When In on Sn's site in rutile SnO2 (P42/mnm) is calculated with HSE06 (remark: the carriers may be the host's own; a charge may not be stable; the host's gap may be too narrow; not checked against measurements), the charge-state transition level (0/+1) referenced to the VBM is 0.22 eV.